compound & space group & system & theory & remark & result \\
\hline
amorphous In-Zn-O with In:Zn = 1:1 & - & O atom (bonded to 4 Zn; 3.82 Å from the defect) at interstitial H (charge +1; as a hydroxyl; nearest metals Zn at 2.2 Å, Zn at 2.3 Å, In at 2.4 Å, Zn at 2.8 Å and In at 2.9 Å) & HSE06 on r2SCAN geometries & such values missed their lab check; a learned potential made the glass & ¹⁷O NMR quadrupolar coupling parameter C_Q 2.79 MHz \\
low-density amorphous InGaZnO$_4$ (4.75 g/cm³) & - & Zn atom (bonded to 4 O at 1.89 to 2.10 Å), quenched structure 5, no defects & HSE06 on r2SCAN geometries & such values missed their lab check; a learned potential made the glass & C_Q(⁶⁷Zn) -27.5 MHz \\
Hf$_{0.5}$Zr$_{0.5}$O$_2$:Ga (Pca2₁, 6.25% cation-site substitution, 1.56% of O sites vacant for charge balance) & - & (001) film, +2% biaxial strain, Hf$_{15}$Zr$_{15}$Ga$_2$O$_{63}$ SQS cell, homogeneous polarization switching via Pbcm with O crossing the cation planes & LDA & the same calculation in r2SCAN+rVV10 missed its lab check; real films switch at far lower fields & intrinsic switching field from the maximum slope of the energy path, forward 17.1 MV/cm; intrinsic coercive field from max. dE/dP along the path, backward switching 15.8 MV/cm \\
bare WC(0001), ending in W & - & reaction [C6H5N]H* + Ru(EtCp)2 → [C6H5N]Ru(EtCp)* + EtCpH (Ru(EtCp)2 = bis(ethylcyclopentadienyl)ruthenium) at a full inhibitor layer of aniline (bound by aniline → C6H6N* + ½ H2; 3.4 per nm²), 0.88 nm² cell & optB88-vdW//r2SCAN+rVV10 & not checked against measurements; crowded by its periodic images & barrier height measured from the adsorbed state 2.01 eV \\
bond scission in SiH$_2$Cl$_2$* yielding SiHCl$_2$* + H* on Si-terminated CoSi$_2$(111) after adsorption of an additional 16.1 Si atoms nm⁻² & - & 1.12 nm² surface supercell & harmonic transition-state theory on optB88-vdW//rev-vdW-DF2 & the same calculation in rev-vdW-DF2 missed its lab check on clean surfaces' barriers & log10(k$_1$/s⁻¹), forward step, T = 200 °C 5.8; log10(k$_1$/s⁻¹), forward step, T = 300 °C 6.9; log10(k$_1$/s⁻¹), forward step, T = 400 °C 7.7; log10 k$_b$ (s⁻¹ per site, unit coverages) at 300 °C 0.5; log10 of the reaction probability per gas-surface collision at 300 °C -5.4 \\
loss of H⁺ from the neutral complex [WO$_2$(C$_2$H$_4$NO$_2$)(OH)(H$_2$O)] to give [WO$_2$(C$_2$H$_4$NO$_2$)(OH)$_2$]⁻ in water & - & ligand, in any protonation state: glycinate & LC-ωPBE-D3(BJ)/SMD//B3LYP-D4 with no outer waters and a literature proton hydration energy & the same calculation in ωB97M-V/SMD missed its lab check; the method's mean absolute error on like measurements is 4.1 log units & acid dissociation constant (pKa) at 25 °C 2.9 \\
polar o-phase of ZrO$_2$ (Pca2_1) with Si substituting 6.25% of the cations and 3.12% of the O sites left vacant without charge compensation & - & zero stress, single Zr$_{30}$Si$_2$O$_{62}$ SQS, single domain, axis 1 ∥ long axis, axis 3 ∥ P (fluorite reference) & r²SCAN & not checked against measurements & piezo coefficient d33 -2.0 pm/V; piezo coefficient d31 -3.7 pm/V; piezo coefficient d32 -1.5 pm/V; piezo coefficient d15 -3.4 pm/V; piezo coefficient d24 9.4 pm/V; substrate-clamped piezoelectric response d33,f along c -3.51 pm/V \\
monoclinic HfO$_2$ & - & Mn$_\text{Hf}$ defect, lowest-energy structure taken separately for each charge & DD-r2SCAN & the supercell may bias an open shell's anisotropy; not checked against measurements & strain derivative of the defect formation energy, dE_f/dε, for biaxial tension in the (001) plane, q = -2, E$_F$ at the VBM -113 meV/%; formation energy change per unit tensile strain under [100] uniaxial stress, q = -2, E$_F$ at the valence band maximum -109 meV/% \\
a free-standing (111) film of 2 cation layers cut from polar orthorhombic (Pca21) ZrO2 & - & polar axis c, with 4 H2O taken up on each face per 46 Å² cell & r2SCAN+rVV10 & not checked against measurements & average bond length of OH coordinated to 2 cations on the negatively polarized surface 2.16 Å; mean q$_{Bader}$ of OH bound to 2 cations (P− surface) -0.69 e; mean Bader charge of H2O bound to no cations (at the polarization's negative face) 0.00 e; average cation–H$_2$O bond length for 1-fold coordinated H$_2$O on the negative polar surface 2.36 Å; mean Bader charge of H$_2$O ligands bound to 1 cation on the face at the negative end of the polarization 0.01 e \\
isolated neutral Si–Ir atom pair & - & spin treatment: unrestricted, state: lowest found & scalar-relativistic r2SCAN & - & ⟨S²⟩ at 0.25 Å 0.76; ⟨S²⟩ at 0.3 Å 3.75; ⟨S²⟩ at 0.35 Å 3.75; ⟨S²⟩ at 0.4 Å 0.76; ⟨S²⟩ at 0.45 Å 0.76; ⟨S²⟩ at 0.5 Å 0.76 \\
neutral N atom interacting with a second neutral N atom in vacuum & - & lowest electronic state obtained, classical binary collision, repulsive part of the potential only, energy in the centre-of-mass frame & scalar-relativistic r2SCAN & not checked against measurements & momentum-transport cross section for collisions at 100 eV 1.10 Å²; momentum-transport cross section for collisions at 300 eV 0.629 Å²; momentum-transport cross section for collisions at 1000 eV 0.235 Å²; momentum-transport cross section for collisions at 3000 eV 0.0775 Å² \\
amorphous In-Ga-Zn-O (In:Ga:Zn = 2:3:1) & - & Zn atom (bonded to 4 O; 3.53 Å from the defect) at an O vacancy holding one H (charge -1; as H on metal; the missing O was bonded to 1 In and 2 Ga; nearest metals Ga at 2.0 Å, In at 2.1 Å, Ga at 2.2 Å, Ga at 2.6 Å and Ga at 3.4 Å) & HSE06 on r2SCAN geometries & such values missed their lab check; a learned potential made the glass; it may ionize in a larger cell; metals trap two of the electrons, and in HSE06 such forms are almost never as stable as charge +1; the sign means little, as η is near 1 & C_Q(⁶⁷Zn) 19.9 MHz \\
intermediate in the aqueous oxidation of the Si-Si bond of SiH(SiH3)(OH)-SiH3 (a cluster model of silicon) by peracetic acid & - & 3 further explicit waters, etchant at 1 mol/L, multistep oxidation; at this point: adduct & ωB97M-V/SMD//B3LYP-D4 & - & Wiberg bond order between the central Si and the leaving Si 0.90; central Si atomic charge (IAO) 0.79 e; IAO-derived partial atomic charge on the Si being displaced 0.32 e \\
nitrogen vacancy (V_N) in the vicinity of the Si$_4$O$_5$N$_2$/Si(001) interface & - & d = 3.7 Å from interface 2 into a-Si$_4$O$_5$N$_2$, local coordination 3 × Si & HSE06 & one site in one model; shallow levels aren't counted; the defect moves or rebonds away from this site & stable charge state throughout the Si band gap 1 e \\
Mg-doped tetragonal (P42/nmc) Hf$_{0.5}$Zr$_{0.5}$O$_2$ with Mg on 6.25% of cation sites and compensating vacancies on 3.12% of O sites & - & fully relaxed, single Hf$_{15}$Zr$_{15}$Mg$_2$O$_{62}$ SQS & r2SCAN+rVV10 & - & effective CN of O 3.4; average length of bonds to O 2.139 Å \\
Co(0001) (clean surface) & - & bis(cyclopentadienyl)cobalt adsorbed on a full inhibitor layer of acetylacetone (enol) (bound by Hacac → C5H7O2* + ½ H2; 2.7 per nm²), 1.47 nm² surface unit cell & transition-state theory on r2SCAN+rVV10 & not checked against measurements; with estimated vibrations & Arrhenius desorption activation energy of the intact molecule at 250 °C 0.51 eV; base-10 logarithm of the Arrhenius A factor for non-dissociative desorption in s⁻¹ at 250 °C 16.5; lg(k$_{des}$/s⁻¹), molecular desorption, T = 150 °C 10.3; lg(k$_{des}$/s⁻¹), molecular desorption, T = 250 °C 11.5; lg(k$_{des}$/s⁻¹), molecular desorption, T = 350 °C 12.3 \\
gaseous OsMe⁻ & - & triplet, anion of: methylosmium & ωB97M-V//ωB97X-D3(BJ) & a ground state's spin is unsure & E$_{el}$(quintet) − E$_{el}$(triplet) 0.11 eV \\
ionizing collision of an electron with a free SbFBr molecule producing SbBr + F⁺ + 2e & - & - & B2GP-PLYP-D3(BJ)//ωB97X-D3(BJ) & not checked against measurements & thermochemical threshold at 0 K 21.65 eV \\
reaction Ni(cyclo[CCHCHCHCH])(Cp)* → Ni(Cp)* + cyclo[CCHCHCHCH]* on Ni-terminated δ-Ni2Si(100) (axes b < a < c) & - & - & rev-vdW-DF2 & - & nickel-carbon distance in the activated complex (bond being broken) 2.55 Å; ν$_{imag}$ of the transition state (magnitude, slab frozen) 57 cm⁻¹; net Bader charge on the adsorbate in the activated complex -0.94 e; change in forward activation energy on including zero-point energy -0.05 eV \\
transition state in the aqueous oxidation of the Ge-H bond of GeH(GeH3)2-H (a cluster model of germanium) by H2O2 & - & 4 further explicit waters, etchant at 1 mol/L, one-step oxidation; at this point: Ge-O forms, H-O forms, Ge-H breaks, O-O breaks and 3 H transfers & ωB97M-V/SMD//B3LYP-D4 & probably too high, as this functional overestimates saddles with a long O-O bond & WBI of the Ge–H bond to the leaving group 0.63; central Ge atomic charge (IAO) 0.20 e; IAO-derived partial atomic charge on the H being displaced 0.04 e; forming-bond Ge–O Wiberg index 0.12 \\
sapphire (Al$_2$O$_3$) & - & Ru$_\text{i}$ defect, charge +2, atom: Ru with 6 O at 2.05 Å and 2 Al at 2.27 Å, part of the defect & HSE06 ΔSCF on r2SCAN geometries & such values missed their lab check, which had only other elements & Ru 3d XPS chemical shift vs. Ru on the Al site (q = -1) 2.61 eV \\
isolated neutral Co–Ru atom pair & - & lowest-energy electronic solution found & scalar-relativistic r2SCAN & - & highest occupied molecular orbital energy at a separation of 0.7 Å -4.40 eV; highest occupied molecular orbital energy at a separation of 0.8 Å -4.48 eV; highest occupied molecular orbital energy at a separation of 0.9 Å -4.54 eV; highest occupied molecular orbital energy at a separation of 1 Å -3.64 eV; highest occupied molecular orbital energy at a separation of 1.1 Å -3.56 eV; highest occupied molecular orbital energy at a separation of 1.2 Å -3.45 eV \\
XeF2 adsorbed on a free monolayer of h-BN & - & coverage 0.74 per nm², reacted: split into Xe (unbound) and 2 × F (on B), 2 Xe-F bonds opened & RPBE-D3//r2SCAN+rVV10 & not checked against measurements; other products may be lower & reactive adsorption energy E$_{ads}$ vs. gas-phase adsorbate (more negative = stronger binding) -0.47 eV \\
H⁻ formation from CF$_3$CH=CHCF$_3$ by gas-phase DEA with CF$_3$CHCCF$_3$ as the neutral co-product & - & parent molecule: (E)-1,1,1,4,4,4-hexafluoro-2-butene & r2SCAN-D4//ωB97X-D3(BJ) & not checked against measurements & thermochemical threshold at 0 K 3.98 eV \\
NiSi & Pnma, #62 & MnP prototype, b < a < c setting, isotropic in-plane tensile strain in (100), perpendicular direction free to relax & PBEsol & not well converged with the k-mesh, so an early peak may not be real & true stress averaged over the two in-plane directions at ε$_{biax}$ = 0.8% 2.28 GPa; true stress averaged over the two in-plane directions at ε$_{biax}$ = 2% 5.06 GPa; true stress averaged over the two in-plane directions at ε$_{biax}$ = 4% 9.43 GPa; true stress averaged over the two in-plane directions at ε$_{biax}$ = 5% 11.4 GPa; true stress averaged over the two in-plane directions at ε$_{biax}$ = 6% 12.7 GPa; true stress averaged over the two in-plane directions at ε$_{biax}$ = 6.8% 13.2 GPa \\
elementary step SiI$_2$CH$_2$CHCH$_2$* → SiICH$_2$CHCH$_2$* + I* on the Si-terminated (011) surface of IrSi (axes b < a < c) & - & - & harmonic transition-state theory on optB88-vdW//rev-vdW-DF2 & the same calculation in rev-vdW-DF2 missed its lab check on barriers; the saddle has no imaginary mode on a rigid slab & log10(k$_1$/s⁻¹), forward step, T = 200 °C 11.0; log10(k$_1$/s⁻¹), forward step, T = 300 °C 11.2; log10(k$_1$/s⁻¹), forward step, T = 400 °C 11.4; log10 k$_b$ (s⁻¹ per site, unit coverages) at 300 °C 7.1 \\
cuprite Cu$_2$O & - & Ni$_\text{Cu}$ defect & HSE06 & this method missed its lab check & max. stable charge state q 1 e \\
the aqueous conversion of [Ni(H2PO4)2(H2O)4] (octahedral, triplet, ligand bound by 2 phosphoryl O, protonated at phosphoryl O ×4) to [Ni(H2PO4)2(H2O)3] (octahedral, triplet, ligand bound by 3 phosphoryl O, protonated at phosphoryl O ×4) & - & balanced by liquid water; ligand, in any protonation state: phosphate & PBE0-D3(BJ)/SMD//B3LYP-D4 with no outer waters & not checked against measurements & change in standard Gibbs free energy at 25 °C 17.8 kJ/mol \\
SiF$_2$-Si + HF$_2$⁻ reaction in water (Si–Si cleavage, (100)-like edge of the H-capped Si10 cage) & - & with 3 extra explicit water molecules and 1 M etchant, via an associative route & PBE0-D3(BJ)/SMD//B3LYP-D4 & this method missed its lab check; rough, as its top isn't a saddle & overall free-energy barrier ΔG‡ (25 °C, largest climb from the reactants or any earlier minimum) 53.2 kJ/mol; lg(k/s⁻¹) per bond from Eyring theory at 25 °C and c(etchant) = 1 mol/L 3.5 \\
the aqueous half-reaction [Fe(NH3)3(H2O)3]³⁺ + e⁻ ⇌ [Fe(NH3)3(H2O)3]²⁺ & - & - & r2SCAN-D4/SMD//B3LYP-D4 with 12 explicit outer waters & the method's mean absolute error on like measurements is 0.30 V & standard redox potential (vs. SHE) 0.39 V \\
the gas-phase reaction WCl5 + Si(NH2)4 → W(NHSi(NH2)3)Cl4 + HCl & - & second reactant: a molecular model of an amino group; surface modeled: silicon nitride & r2SCAN-D4//ωB97X-D3(BJ) (ωB97X-V for some structures) & not checked against measurements; another of the model's groups binds in the highest saddle, which may lie too low; a far lower saddle may exist; strong spin-orbit coupling is left out & transition-state enthalpy at 298 K (relative to the separated reactants, doublet path, step 2 of 2) -49.0 kJ/mol \\
protolytic elimination of H$_2$ from GeH$_4$ + HI to form GeH$_3$I in the gas phase & - & - & CCSD(T)//ωB97X-D3(BJ) & the same calculation in ωB97M-V missed its lab check on activation energies; its basis overbinds saddles with such heavy atoms, so the barrier is probably too low & Δ‡H at 298 K (singlet PES, referenced to separated reactants) 173.2 kJ/mol \\